PET-OMAD, anharmonic (SCPH), static frequency at 300 K, on a structure that the potential relaxed and DFT didn't gives Ge$_{2}$NiY$_{3}$Zn$_{3}$ (space group P$\bar{6}$2m) (temperature: 300) a static SCPH frequency of the lowest zone-center optical mode at 300 K using an MLIP of 113 1/cm.